Calculated properties

## rhombohedral BiFeO3 (R3c), at 10 GPa
DFT (PBEsol) results
ΔV/V0: -7.321 %

## As4S3Se3, two-dimensional (2D) nanosheet, uniaxial strain εxx = +4%, x ∥ shortest lattice vector
DFT (PBE) results
remark: doubtful
ionisation energy: 5.44 eV